Simulation summary

Formula & Case & Functional & Remark & q(E$_{F}$ = E$_{VBM}$), a-InGaZnO$_{4}$ [e] & Thermodynamically stable charge state for E$_{F}$ at the a-InGaZnO$_{4}$ CBM [e] \\
\hline
single oxygen vacancy with an added NH unit near the amorphous Al$_{2}$O$_{3}$/amorphous InGaZnO$_{4}$ heterointerface & 2.0 angstroms inside the Al$_{2}$O$_{3}$ (amorphous) from interface 1 & DFT-HSE06 & one site in one model; shallow levels aren't counted; includes a wider rearrangement of the stack; a charge that is stable in HSE06 wasn't tried in r2SCAN & 3 & 0.00 \\
V_O–NH complex near the a-SiO$_{2}$/a-InGaZnO$_{4}$ interface (model 2) & 1.7 angstroms inside the SiO$_{2}$ (amorphous) from interface 1 & HISS & one site in one model; shallow levels aren't counted; the passivant doesn't stay bonded at the defect; includes a wider rearrangement of the stack & 3 & 0.00 \\